Calculated properties

AlZrSc$_4$ (space group Cmmm) by r2SCAN -> bulk modulus 67 GPa
Co$_6$Fe$_5$Mn (space group Immm) by r2SCAN -> bulk modulus 200 GPa
Ni(OH)2 (space group P-3m1) by r2SCAN+U+rVV10 -> bulk modulus 73 GPa [expt.: bulk modulus = 88 GPa]
L21 AlHfPd$_2$ by r2SCAN -> bulk modulus 169 GPa
Mg5In (space group Amm2) by r2SCAN -> bulk modulus 42 GPa
anti-ThCr2Si2-type BiHo$_2$O$_2$ by r2SCAN -> bulk modulus 80 GPa
Rh3SmSi2 (space group P6/mmm) by r2SCAN -> bulk modulus 188 GPa
AlNi$_7$ (space group Fm-3m) by r2SCAN -> bulk modulus 195 GPa